- MgCp2 adsorbed on bare GaN(10-10), coverage 1.01 per nm², intact: ωB97M-V//r2SCAN+rVV10 (remark: not checked against measurements; partly dissociated, with a bond stretched by over 18%) adsorption energy (negative if bound) -3.15 eV
- cyclo-CH(CH₂CH₃)CH₂CH₂CH₂CH₂ adsorbed on Ir(100): optB88-vdW//rev-vdW-DF2 (remark: the same calculation in rev-vdW-DF2 missed its lab check) adsorption energy (negative if bound) -1.03 eV, formation energy (against CH4(g) and H2(g)) 3.63 eV
- Ru(EtCp)2 adsorbed on fluorinated bixbyite Y2O3(111), with 3.1 bridging F per nm², coverage 0.52 per nm², intact: r2SCAN+rVV10 (remark: not checked against measurements) adsorption energy (negative if bound) -1.32 eV
- OH on a free-standing MoSe₂ monolayer, not dissociated, surface concentration 0.66E14 cm-2: rev-vdW-DF2//r2SCAN+rVV10 (remark: not checked against measurements; at best metastable, as a reacted form is lower in r2SCAN+rVV10) adsorption energy (negative if bound) -0.87 eV
- Si2H6 adsorbed on Si-terminated CoSi2(111) precovered with 3.4 acac per nm², 1.49 nm² cell, acac: acetylacetonate: rev-vdW-DF2 (remark: this method missed its lab check on clean surfaces; the layer has a lower arrangement that the search missed) adsorption energy (negative if bound) -0.27 eV
- O₂ adsorbed on the Rh(111) surface precovered with 9.9 × 10^14 CO/cm², 1.01 nm² surface supercell: rev-vdW-DF2 (remark: this method missed its lab check on clean surfaces) adsorption energy (negative if bound) -1.03 eV
- SiHCl₃ adsorbate on a tetragonal WSi₂(112) slab with Si termination and a pre-existing Br adlayer of 6.4 atoms nm⁻², 1.24 nm² surface supercell: optB88-vdW//rev-vdW-DF2 (remark: the same calculation in rev-vdW-DF2 missed its lab check on clean surfaces; the surface itself rearranges; the layer has a lower arrangement that the search missed) adsorption energy (negative if bound) -0.50 eV, change in adsorption energy from the clean surface (positive if weaker) 0.00 eV
- CpH adsorbed on Al/Cu-terminated θ-CuAl2(101): rev-vdW-DF2 (remark: this method missed its lab check) adsorption energy (negative if bound) -0.69 eV, formation energy (against CH4(g) and H2(g)) 5.31 eV
- Al(CH3)2Cl adsorbed on Al-terminated RuAl(100) precovered with 1.9 PF3 per nm², 1.07 nm² cell: optB88-vdW//rev-vdW-DF2 (remark: the same calculation in rev-vdW-DF2 missed its lab check on clean surfaces; an adsorbed state may be short-lived) adsorption energy (negative if bound) -2.02 eV, change in adsorption energy from the clean surface (positive if weaker) -0.23 eV
- RuCl2(CO)3 adsorbed on Ru/Si-terminated CsCl-type RuSi(110) precovered with 16.5 Ru per nm², 0.97 nm² surface supercell: rev-vdW-DF2 (remark: this method missed its lab check on clean surfaces; the program warned about an electronic state; an adsorbed state may be short-lived; it may split as it lands) adsorption energy (negative if bound) -6.05 eV, change in adsorption energy from the clean surface (positive if weaker) -2.90 eV
- atomic I adsorbed on Si-terminated TaSi2(10-12) precovered with 9.2 Cl per nm², 1.53 nm² cell: rev-vdW-DF2 (remark: this method missed its lab check on clean surfaces; the surface itself rearranges; the layer has a lower arrangement that the search missed; may include a further rebuilding of the surface; the layer is metastable) adsorption energy (negative if bound) -1.40 eV, change in adsorption energy from the clean surface (positive if weaker) 1.38 eV
- BCl₃ adsorbed on Ge(110)-(1×1)-H with monolayer H termination of the top Ge atoms, not dissociated, surface concentration 0.74E14 cm-2: rev-vdW-DF2//r2SCAN+rVV10 (remark: not checked against measurements) adsorption energy (negative if bound) -0.27 eV
- atomic I adsorbed on Al/Ir-terminated IrAl(110) precovered with 7.8 Cl per nm², 1.02 nm² cell: rev-vdW-DF2 (remark: this method missed its lab check on clean surfaces; the layer rearranges into a higher form than its reference, and a lower one may exist) adsorption energy (negative if bound) -1.37 eV, change in adsorption energy from the clean surface (positive if weaker) 1.56 eV
- SiF₄ adsorbed on hydroxylated bixbyite In₂O₃(111) with 3.4 × 10¹⁴ bridging OH per cm², not dissociated, surface concentration 0.56E14 cm-2: ωB97M-V//r2SCAN+rVV10 (remark: not checked against measurements) adsorption energy (negative if bound) -1.69 eV
- CH₃CH₂I adsorbed on the Mo(110) surface with 2.3 preadsorbed acetylacetonate ligands per nm², 1.75 nm² cell, acac: acetylacetonate: optB88-vdW//rev-vdW-DF2 (remark: the same calculation in rev-vdW-DF2 missed its lab check on clean surfaces; the layer has a lower arrangement that the search missed) adsorption energy (negative if bound) -1.09 eV
- ethyl mercaptan adsorbed on a bare NiO(100) surface, not dissociated, surface concentration 0.73E14 cm-2: r2SCAN+rVV10 (remark: not checked against measurements; no Hubbard U) adsorption energy (negative if bound) -1.01 eV
- C2H4 adsorbed on bare β-Si3N4(0001), coverage 0.67 per nm², intact: r2SCAN+rVV10 (remark: not checked against measurements; the surface is metastable, as it has a lower form) adsorption energy (negative if bound) -2.73 eV
- N₂H₄ on Ru(0001) precovered with C5HF6O2 (hfac) at 1.3 per nm², 1.59 nm² cell, hfac: hexafluoroacetylacetonate: RPBE//rev-vdW-DF2 (remark: the same calculation in rev-vdW-DF2 missed its lab check on clean surfaces) adsorption energy (negative if bound) -1.36 eV
- CHF₃ on the chlorinated monoclinic HfO₂(1̄11) slab, terminal Cl at 2.3 nm⁻² and bridging Cl at 6.9 nm⁻², not dissociated, surface concentration 0.76E14 cm-2: ωB97M-V//r2SCAN+rVV10 (remark: not checked against measurements) adsorption energy (negative if bound) -0.27 eV
- Si₂Cl₆ adsorbed on the bare (111) facet of Pd, not dissociated, surface concentration 0.95E14 cm-2: r2SCAN+rVV10 (remark: this method missed its lab check; at best metastable, as a reacted form is lower in r2SCAN+rVV10) adsorption energy (negative if bound) -1.18 eV
- IrF6 adsorbed on Si-terminated IrSi(011) (axes b < a < c) precovered with 3.8 N(CH3)2 per nm², 1.57 nm² cell: rev-vdW-DF2 (remark: this method missed its lab check on clean surfaces; the layer rearranges into a higher form than its reference, and a lower one may exist) adsorption energy (negative if bound) -4.71 eV
- tmeda adsorbed on Al-terminated Ni2Al3(10-11), tmeda: tetramethylethylenediamine: optB88-vdW//rev-vdW-DF2 (remark: the same calculation in rev-vdW-DF2 missed its lab check) adsorption energy (negative if bound) -1.72 eV, formation energy (against CH4(g), NH3(g) and H2(g)) 3.99 eV
- SiH₃CH₃ on the Si-terminated RhSi(011) surface (MnP type, axes b < a < c) with a precoverage of 20.2 Rh per nm², 1.58 nm² surface supercell: optB88-vdW//rev-vdW-DF2 (remark: the same calculation in rev-vdW-DF2 missed its lab check on clean surfaces; it may split as it lands) adsorption energy (negative if bound) -1.12 eV, change in adsorption energy from the clean surface (positive if weaker) -0.66 eV
- CoCp2 adsorbed on hydroxylated wurtzite ZnO(0001), with 5.6 bridging OH per nm², not dissociated, surface concentration 0.92E14 cm-2: HSE06-D3//r2SCAN+rVV10 (remark: not checked against measurements; the slab has an unscreened polarization field; at best metastable, as a reacted form is lower in r2SCAN+rVV10) adsorption energy (negative if bound) -0.77 eV